Simulation summary

With DFT-r2SCAN, we obtain for P at the (10-13)[1-210] symmetric tilt grain boundary in hcp Ru (one solute atom per 0.67 nm²) (remark: not checked against measurements; the host has moments that may be an artifact) a FS segregation energy with the solute staying at the site exposed by cleavage, substitutional site in bulk Ru as zero (negative = bound) of -2.72 eV.